Calculated properties

[PBEsol] (110) cubic VCr2Mn surface (F-43m, #216), 10.0 Å film (remark: doubtful): total magnetic moment per atom = 0.1 μB per atom
[optPBE-vdW] (100) monoclinic WCr5 surface (C2/m, #12), 8.6 Å film: calculated VBM–CBM gap = 0.0 eV
[HSE06] Rb2AsOF5 (I4mm): calculated largest energy gap near the Fermi level = 5.502 eV, calculated highest occupied to lowest unoccupied eigenvalue gap = 5.502 eV
[HSE06] monoclinic Ni2PtF8 (C2/m, #12) (remark: not the ground state): maximum atom-resolved spin moment = 1.800 μ_B
[r2SCAN+D3(BJ)] Sc2ZnO4 spinel: static dielectric constant κ = 15
[MACE-MPA-0 (machine-learned potential)] Y2CoAg (P4/mmm): bulk elastic modulus = 69 GPa
[r2SCAN] hexagonal Ba2Sr3Al5Sn (P-6m2, #187), Cd atom occupying an Al lattice site (Cd_Al) (3-fold site), 1 in 20 (remark: doubtful): near-Fermi-level density of states (DOS, window half-width ≈ 0.4 eV) = 0.344 states/eV per atom
[r2SCAN] CaCuBi (F-43m), (110) surface, 7.0 Å film: ionization potential = 3.9 eV